formula	space group	case	functional	result
Heusler NbCo2Al	Fm-3m	(110) surface, 4.2 Å film	PBEsol+DMFT	largest persistent d-electron local moment in the paramagnet 0.206 μB; largest instantaneous d-shell magnetic moment 1.751 μB; quasi-particle mass in units of the bare band mass 1.284
Ni9Al2Si	P4/mmm, No. 123	-	PBEsol+DMFT	largest persistent d-electron local moment in the paramagnet 0.150 μB; largest instantaneous d-shell magnetic moment 1.003 μB; quasi-particle mass in units of the bare band mass 1.587
Sr2FeAlO6	P4/mmm, No. 123	Si_Al, site fraction 1/4	PBEsol+DMFT	largest persistent d-electron local moment in the paramagnet 3.125 μB; largest instantaneous d-shell magnetic moment 3.361 μB
alpha-copper(II) orthovanadate	-	Be_Cu (5-fold site), site fraction 1/6	PBEsol+DMFT	largest persistent d-electron local moment in the paramagnet 0.907 μB; largest instantaneous d-shell magnetic moment 0.975 μB